Calculated properties

[harmonic transition-state theory on RPBE//rev-vdW-DF2] Al(C₂H₅)₃F(ads) → Al(C₂H₅)₃(ads) + F(ads) on IrAl(110) with mixed Al/Ir termination (remark: a bond is so stretched that an adsorbate may be little more than its pieces): log10 of the rate constant of the forward reaction in s⁻¹ at 200 °C = 1.5, log10 of the rate constant of the forward reaction in s⁻¹ at 300 °C = 3.6, log10 of the rate constant of the forward reaction in s⁻¹ at 400 °C = 5.1, log10(k_rev/s⁻¹) at 300 °C, per site at unit coverages = 2.2
[G₀W₀@r2SCAN + r2SCAN relaxation energies] tetragonal perovskite barium titanate, C interstitial defect (remark: the perfect host is probably unstable at 0 K; a charge may not be stable; a lower state may be missing; the host's gap is unsure; the carriers probably lie mostly on the host's atoms; a doubtful quasiparticle; not converged with the cell's size; not checked against measurements): ε(−/2−) − Ev = 3.21 eV